Task: estimate the r²SCAN+rVV10 result for the point defect Liᵢ (q = 0) in elpasolite-type K₂LiFeF₆ (30-atom cell).
Answer: net spin magnetic moment per cell 14 μB and maximum spin magnetic moment on a single atom 4.054 μB

Q: What does DFT (LDA) give for the point defect V_Y (q = 0) in Mg₃Y₃Ir₂Zn [No. 157] (27-atom cell)?
A: The D(E) averaged from about 0.4 eV below to about 0.4 eV above E_F is 0.633 states/eV per atom.

Task: estimate the DFT (r2SCAN) result for W₅MoAl₂ [No. 115].
Answer: second-order elastic constant C33 512.9 GPa, second-order elastic constant C44 126.0 GPa, ν_H 0.260, polycrystalline longitudinal sound velocity 5.649 km/s, v_t (polycrystal) 3.219 km/s and θ_D from elastic constants 428.8 K

Q: What does DFT (r2SCAN) give for the (100) surface of NbFeGe [Pnma] (12.5 Å film)?
A: The mean NN distance is 2.406 Å, the slab thickness d between the centres of the outermost atoms is 12.64 Å and the shortest interatomic distance is 2.275 Å.

Q: What does hybrid DFT (HSE06) give for the γ-MoNi₃ (001) surface (13.2 Å film)?
A: The calculated band gap is 0.00 eV.

Task: estimate the BEEF-vdW result for ZnIn₁₁As₁₀Sb₂ [No. 42] (remark: doubtful).
Answer: maximum spin magnetic moment on a single atom 0.036 μB

Task: estimate the r²SCAN+SOC result for the HfZrSn (101̄0) surface [No. 189] (20.0 Å film).
Answer: WF 3.86 eV

Q: What does DFT (LDA) give for the point defect Ag_Zn in ecandrewsite (ZnTiO₃) (1 in 8) (remark: doubtful: it includes the strain energy of another functional's geometry)?
A: The substitution energy E_sub is 3.83 eV.